hybrid DFT (HSE06) run on MnRhCoAl in P-43m finished: DOS near EF (about ±0.4 eV) = 0.332 states/eV per atom, DOS spin polarization near EF = -24.53 %, maximum atom-resolved spin moment = 3.906 Bohr magnetons
r2SCAN+SOC run on Nb2ZrTaW4Si4 in Amm2 finished: DOS near EF (about ±0.4 eV) = 0.643 states/eV per atom
DFT (r2SCAN) run on Zr3TaAu8 in Immm, lattice parameters set to TaNb3Au8 values finished: DOS near EF (about ±0.4 eV) = 0.397 states/eV per atom
DFT (r2SCAN) run on TiRuO4 in C2/m finished: DOS near EF (about ±0.4 eV) = 0.249 states/eV per atom, DOS spin polarization near EF = -92.41 %, maximum atom-resolved spin moment = 1.421 Bohr magnetons